DFT results

## orthorhombic CaPbZr2O6 (space group No. 25)
PBE results
formation enthalpy: -2.91 eV/atom